Computed values

Crystal & Symmetry & System & Method & Remark & Result \\
\hline
a (001) superlattice of anatase TiO2 and GeO2 & - & 2 and 1 cation planes in turn, stress-free, space group C2/c & r²SCAN+rVV10 & not checked against measurements & ECN of Ge 6; maximum displacement d_max of Ge from its ideal site 0.04 angstrom; maximum displacement d_max of O from its ideal site 0.12 angstrom \\
SiO2(101) (α-cristobalite, 4.9 single silanols/nm²) & - & band of the C-H stretch of CH bonded to two C and Hf (10 modes per cell) at the reacting site after the step O-H* + HfCp2Cl2 → O-Hf(C5H5)2Cl* + HCl, 1.6 nm² supercell & r²SCAN+rVV10 & the product may have lower forms & mean bond distance of the stretching bonds 1.080 angstrom; Cartesian force constant of the bonded pair projected onto the bond axis 33.9 eV/Å² \\
RhF6 adsorbed on Si-terminated MnP-type RhSi(011) (axes b < a < c) precovered with 7.6 CH3 per nm² & - & 1.58 nm² cell & r²SCAN+rVV10//rev-vdW-DF2 & the same calculation in rev-vdW-DF2 missed its lab check on clean surfaces; the layer rearranges into a higher form than its reference, and a lower one may exist; it may split as it lands; the search may have missed a lower arrangement of the layer & ΔE_ads relative to the clean surface (positive = weaker adsorption) 1.47 eV \\
N_O point defect close to the interface of amorphous HfO2 on amorphous InGa3Zn2O8 & - & d = 5.5 Å from interface 1 into a-HfO2, local coordination 4 × Hf & HISS & one site in one model; a metastable level in HSE06; includes a wider rearrangement of the stack; the same calculation in HSE06 missed its lab check & (+3/+2) charge transition level above the VBM of amorphous InGa3Zn2O8 2.70 eV; (+2/+1) charge transition level above the VBM of amorphous InGa3Zn2O8 3.61 eV; (+1/0) charge transition level above the VBM of amorphous InGa3Zn2O8 2.91 eV \\
one Cl atom replacing one O atom in amorphous Ga-Zn oxide (Ga:Zn atomic ratio 1:2) & - & site mean & DFT-r2SCAN & a learned potential made the glass; not checked against measurements; some of its traps are shallow in r2SCAN, and may ionise in a larger cell & transition level ε(+1/−1) measured down from the CBM -0.60 eV \\
CuBr(110) facet & - & reaction Cu* + Br* + Hacac(g) → Cu vacancy + Cu(acac)(g) + HBr(g) at a top Cu atom (originally bonded to 3 Br), surface unit cell of 1.78 nm² & ωB97M-V//r²SCAN+rVV10 & r2SCAN+rVV10 missed its lab check on which materials etch; the whole slab distorted, so it may not be the real surface & ΔE_overall per atom removed 3.35 eV \\
Ta2N (tantalum heminitride) & P-3m1 & free-standing 1.15 nm diameter [2-1-10] nanowire, modeled as a periodic Ta16N8 cell of 24 atoms & RPBE on rescaled r²SCAN geometries & this method missed its lab check on elements' work functions & WF 4.11 eV \\
the reaction SiF2I2* → SiF2I* + I* on Si/Ti-terminated C54-TiSi2(131) (axes a < b < c) & - & - & rev-vdW-DF2 & this method missed its lab check; it probably has a faster way to split; no saddle, as the path falls straight to the products; a reactant or product has no intact minimum & energy of the highest point on the proposed path relative to the gas-phase reactant -2.26 eV \\
reactant complex of the gas-phase protolysis ZnCl2 + CH3CH(CH3)OH → Zn(CH3CH(CH3)O)Cl + HCl & - & spin-zero state & ωB97M-V//ωB97X-D3(BJ) & not checked against measurements & 298 K enthalpy referenced to the isolated reactants -78.9 kJ mol⁻¹ \\
GaN (gallium mononitride) & - & (Li_Ga + Mn_Ga) complex, charge -2, spin 2, about Cs symmetry, nucleus: Ga with 4 N at 1.92 to 1.96 Å, 3.2 Å from the atom with the most spin, mean of 2 alike & DD-PBE0 on HSE06 geometries & - & CQ(⁶⁹Ga) -6.17 MHz; ∫(ρ↑ − ρ↓) dV over the atom's Voronoi cell 0.011 electrons \\
beta-trisilicon tetranitride & P63/m & point defect Re_Si, charge +2, spin 1/2, about Cs symmetry, nucleus: Si with 4 N at 1.71 to 1.77 Å, 3.05 Å from the atom with the most spin & DD-PBE0 on HSE06 geometries & the isotropic part lacks core polarization & isotropic ²⁹Si hyperfine parameter A_iso -35.4 MHz; silicon-29 dipolar hyperfine coupling constant (A∥ − A_iso)/2 -2.82 MHz \\
neutral Si–O bond hydrolysis in Si(OSiH3)F2–OSiH3 (SiO2 cluster model) in water & - & microsolvated by 4 additional waters, in pure water, associative channel & r²SCAN-D4/SMD//B3LYP-D4 & this method missed its lab check; the change with temperature is unreliable & log10 k (Eyring, per bond, k in s⁻¹, 80 °C, pure water) 5.0; log10 k (Eyring, per bond, k in s⁻¹, 160 °C, pure water) 4.7 \\
CH adsorbed on Al/Co-terminated CoAl(110) precovered with 4.4 AlCl per nm² & - & 0.91 nm² cell & rev-vdW-DF2 & this method missed its lab check on clean surfaces & ΔE_form (ref. CH4(g) and H2(g)) 0.93 eV; ΔE_ads relative to the clean surface (positive = weaker adsorption) 0.05 eV \\
monoclinic gallia & - & point defect Se_O, 4-coordinate O site, mean O–Ga bond length 2.01 Å, spin-only moments 0 μB (charge +6) and 1 μB (charge +5) & DFT-r2SCAN & it has rearranged away from the named sites; one charge is never the lowest (negative U); an unsure charge correction; the host also self-traps holes; from an extrapolated curve; such barriers missed their lab check, and real ones can be far lower & activation barrier for capture of a hole at charge +5, Marcus model 0.32 eV \\
otherwise clean InP(110) & - & reaction C2H5* → C2H5(g) (desorption of a radical) at a surface In atom, a neighbouring P bears nothing, 1.47 nm² cell & rev-vdW-DF2//r²SCAN+rVV10 & not checked against measurements & calculated desorption energy 0.90 eV \\
amorphous Si-O-C network in which 9% of the atoms are C and none are H (model stoichiometry Si42C10O64) & - & reaction Si-O + HBr → Si-Br + H-O of one molecule with one Si-O bond, for one 1.65 Å Si–O bond selected for low transition-state energy, attacked Si coordinated by 3 O and 1 C, leaving O by 2 Si, Si–O–Si angle 92° & PBE0-D3(BJ) on r²SCAN+rVV10 geometries & the same calculation in r2SCAN+rVV10 missed its lab check on reaction energies; the glass is a bond-switching model & reaction energy relative to the gas-phase molecule and the pristine glass (negative = exothermic) -0.36 eV \\
bare (-111)-oriented monoclinic HfO2 surface & - & one impact of a neutral 25 eV Ar atom, impact at θi = 30°, aimed 0.55 Å off Hf lying 1.2 Å below the top and 1.68 Å off O lying 0.6 Å below the top, slab held at 0 K, depths counted downward from the highest host atom, negative above it & r²SCAN molecular dynamics & one trajectory, not a mean & change in potential energy ΔU at t = 37 fs 7.00 eV; change in potential energy ΔU at t = 45.6 fs 3.92 eV; change in potential energy ΔU at t = 54.2 fs 5.41 eV; change in potential energy ΔU at t = 62.7 fs 6.52 eV; change in potential energy ΔU at t = 71.1 fs 7.07 eV; change in potential energy ΔU at t = 79.6 fs 7.36 eV \\
the reaction Ir(MeCp)(cod)* → Ir(cod)* + (MeCp)* on Ir(211) precovered with 7.7 NH per nm² & - & 1.82 nm² cell, cod: 1,5-cyclooctadiene & harmonic transition-state theory on optB88-vdW//rev-vdW-DF2 & the same calculation in rev-vdW-DF2 missed its lab check on clean surfaces' barriers; any barrier to entering the layer is left out; may be too fast, as any rise to the separated fragments isn't counted & log10 of the reactive sticking probability at 300 °C, assuming no blocking by the layer -7.0 \\
amorphous In-Ga-Zn oxide (In:Ga:Zn = 1:4:1) & - & Ga atom (bonded to 4 O at 1.84 to 1.88 Å), defect-free, quenched sample 8 & DFT-r2SCAN & such values missed their lab check; a learned potential made the glass & ⁷¹Ga quadrupolar coupling constant C_Q 19.5 MHz; η (EFG) 0.74 \\
metathesis reaction VOCl3 + SiH(CH3)3 → VH(O)Cl2 + SiCl(CH3)3 in the gas phase & - & - & ωB97X-D3(BJ) & - & d(V–H) of the new bond in the first product 1.59 angstrom; Mayer bond order of the new V-H bond in the first product 0.93; partial atomic charge (Hirshfeld) on V in product 1 0.46 e; length of the new silicon–chlorine bond in the second reaction product 2.08 angstrom; Mayer bond order of the new Si-Cl bond in the second product 1.09; charge on the silicon centre in the second product by Hirshfeld partitioning 0.39 e \\
B1 lead monoselenide & - & point defect Ar_i & DD-RSH-CAM & - & r_min(Ar–Pb), charge state q = 0 3.00 angstrom \\
Os adatom on Pd(111) & - & - & DFT-PBEsol & functionals disagree on its spin & shortest adatom–Pd bond length at the global-minimum site 2.39 angstrom; elevation above the unadsorbed surface's outermost atom at the energetically lowest site 1.66 angstrom; Bader charge at the preferred adsorption site 0.25 e; absolute Hirshfeld spin moment of the adatom at its most stable site 2.40 Bohr magnetons; ΔE_hcp-fcc 0.060 eV \\
amorphous SiBCN with 8% H (modelled as Si28B24N54C8H10) & - & reaction B-C + CH3OH → B-OCH3 + H-C of one molecule with one B-C bond, at one 1.65 Å bond picked for a low transition state, with the attacked B bonded to 2 N and 1 C, and the leaving C to 3 B and 1 Si at angles of 103°, 113° and 117° to the bond & rev-vdW-DF2 on r²SCAN+rVV10 geometries & not checked against measurements; the glass is a bond-switching model; this glass's gap and easiest reactions may be those of defects & E(pre-reaction complex) − E(empty glass) − E(free molecule) -0.72 eV \\
AlSb (aluminium antimonide) & - & point defect Au_Al, chemical potentials referenced to the elemental phases & r²SCAN+rVV10 with HSE06 band edges & not checked against measurements & midgap formation energy 1.60 eV; energetically most favorable charge state, Fermi level halfway between VBM and CBM -1 e \\
PbS (lead sulphide) & Fm-3m & (111) face, 17.3 Å thick slab, stepped cut, 8.45 × 8.45 Å surface cell, γ = 60°, Pb atom 1.55 Å below the topmost atom on one of the two faces & DFT-r2SCAN & may depend on the slab's thickness & Bader effective charge Q 0.97 e; shortest lead-sulfur distance 2.705 angstrom \\
adsorbate-free Mo(110) & - & band of the antisymmetric deformation of CH3 bonded to C (8 modes per cell) at the reacting site after the step SiH3(NiPr2) → SiH3* + NiPr2*, 1.1 nm² supercell & DFT-PBEsol & not checked against measurements; the product may have lower forms & IR band intensity per simulation cell (electric field along the surface normal) 21 km/mol \\
gaseous Cu(SiH2Cl)CpCl & - & - & ωB97X-D3(BJ) & a species has a lower, rearranged form & permanent dipole moment 1.19 D \\
Ag substituting for Si at the coincidence interface of Si-terminated CoSi2(111) with Ta-terminated WC-type TaN(0001) & - & one solute atom per 0.86 nm², matched at 7:12 surface cells, rotated by 10.9°, TaN strained by -2.2% and -2.2% & DFT-r2SCAN & not checked against measurements; an idealized interface, with no sites tried inside the TaN; the conductor would break within itself first & bulk-to-free-surface segregation energy of a substitutional solute, bulk CoSi2 to CoSi2 fracture surface (negative ⇒ segregation favoured) -1.33 eV \\
MoSi2 & I4/mmm & dissolved V, rich limits set by the pure elements or spontaneous vacancies, ignoring other compounds & RPBE on r²SCAN geometries & not checked against measurements; may not be converged with the cell's size; this route is in doubt & Q_int (equilibrium, Mo-rich, from the most stable site) 6.25 eV; Q_int (equilibrium, Si-rich, from the most stable site) 7.63 eV \\
bixbyite indium sesquioxide & - & point defect Re_In, 6-coordinate In site, mean In–O bond length 2.19 Å, spin-only moments 0 μB (charge +4) and 1 μB (charge +3) & HISS & the host also self-traps holes; such values missed their lab check & vertical optical transition energy for hole ionization at q = +4 1.80 eV \\
aqueous cleavage of the Si-O bond of SiF3-OAl(OH)3⁻ (a cluster model of a silicate of Al) by HF with H3O⁺ & - & 3 more waters included explicitly, 1 mol dm⁻³ etchant with its components already associated, proceeds associatively & LC-ωPBE-D3(BJ)/SMD//B3LYP-D4 & this method missed its lab check; the metal has fewer neighbors than in many solids, so may react far more easily than its film; the metal may hold too few waters; forms with a further bridge, which can be much lower, were left out & activation free energy at 25 °C (largest rise from the reactants or any earlier minimum) 45.5 kJ mol⁻¹; log10 of the Eyring rate constant per bond (s⁻¹) at 25 °C and 1 M preassociated etchant 4.8 \\
Si3H8* → SiH3SiHSiH3* + H* on Co/Si-terminated CoSi(100) with 1.9 (EtCp) per nm² already adsorbed & - & 1.56 nm² surface supercell & harmonic transition-state theory on RPBE//rev-vdW-DF2 & the barrier may be too high, as the path starts above the reactants' lowest state & log10(k_rev/s⁻¹) at 300 °C, per site at unit coverages 4.9; log10 of the reactive sticking probability at 300 °C, assuming no blocking by the layer -0.7 \\